r2SCAN and r2SCAN+rVV10 run on BaSeS3 (Pnma) finished: static ε_r = 11.0
r2SCAN+U and HSE06 run on ZnNi2F6 (zinc nickel fluoride) (P42/mnm) finished: static ε_r = 5.6
r2SCAN run on HfO2 (Pca21) finished: static ε_r = 21.7; vs measured: HfO2 (orthorhombic ferroelectric, Pca21): static permittivity 30 (approximate value, polycrystalline film)
r2SCAN run on Ba4PtO6 (barium platinum oxide) (R-3c) finished: static ε_r = 17.7
r2SCAN run on HfS2 (hafnium sulfide) (P21/m) finished: static ε_r = 16.1; vs measured: HfS2 (CdI2 type, P-3m1): static permittivity 20.5 (in the basal plane, 298 K, infrared reflectance)
r2SCAN and r2SCAN+rVV10 run on CdC2H3PO3·H2O (Pmn21) finished: static ε_r = 6.4
r2SCAN+U and HSE06 run on AlMoO3 (aluminum molybdenum oxide) (P21/m) finished: static ε_r = 8.2
r2SCAN run on Ti2FeNiSb2 (titanium iron nickel antimonide) (R3m) finished: static ε_r = 31.4
r2SCAN run on La(CN2)F (Cmcm) finished: static ε_r = 14.5
r2SCAN run on MgZrWO6 (magnesium zirconium tungsten oxide) (P42nm) finished: static ε_r = 39.4
r2SCAN run on SiBPN4 (R3) finished: static ε_r = 6.4
r2SCAN and r2SCAN+rVV10 run on CsSbS6 (P21/c) finished: static ε_r = 8.5
r2SCAN and r2SCAN+rVV10 run on ordered W0.5Mo0.5Se2 (Cmm2) finished: static ε_r = 12.2
r2SCAN+U and HSE06 run on Co3CrSe4 (cobalt chromium selenide) (P-43m) finished: static ε_r = 12.8
r2SCAN run on BaZn2V2O8 (barium zinc vanadium oxide) (P-3) finished: static ε_r = 8.4
r2SCAN run on rippite (NbKSi2O7) finished: static ε_r = 9.3
r2SCAN and HSE06 run on Gd2Si2O7 (P-1) finished: static ε_r = 13.4
r2SCAN and r2SCAN+rVV10 run on AsTeSe2 (P1) finished: static ε_r = 9.3
r2SCAN run on SrCaGe2N4 (I-4) finished: static ε_r = 14.6
r2SCAN and r2SCAN+rVV10 run on Cs2Cu2TiSe4 (cesium copper titanium selenide) (P42/mcm) finished: static ε_r = 8.0
r2SCAN and HSE06 run on MnRh2S4 (Fd-3m) finished: static ε_r = 10.8
r2SCAN and r2SCAN+rVV10 run on SnP2S6 (R3) finished: static ε_r = 10.0
r2SCAN run on CdBeGe2As4 (I-4) finished: static ε_r = 14.7
r2SCAN run on Ag2GeS3 (Cc) finished: static ε_r = 10.6